Calculated properties

BaBiCuSe<sub>3</sub> (space group No. 11); r²SCAN shifted to the HSE06 gap with spin–orbit coupling; long-wavelength limit of the optical refractive index n<sub>∞</sub> 3.06; ε<sub>∞</sub> 9.35; real refractive index (589 nm) 3.54; Δn (long-wavelength limit) 0.237; double refraction for 589 nm light 0.359; E<sub>onset</sub> (direct absorption, α = 1/μm) 1.22 eV
Ba<sub>2</sub>NpTiS<sub>6</sub> (space group No. 225); r²SCAN+rVV10; local magnetic moment on Np 2.78 μB; local magnetic moment on Ti 0.06 μB
CrAmI<sub>6</sub> (space group No. 12); r²SCAN+U+rVV10; volume 41 Å³ per atom
ZnInF<sub>5</sub> (space group No. 15); r²SCAN shifted to the HSE06 gap; RI at 589 nm (3° from the c axis) 1.47; refractive index at 589 nm nearly normal to the bc plane 1.48; refractive index at 589 nm for light polarized along b 1.49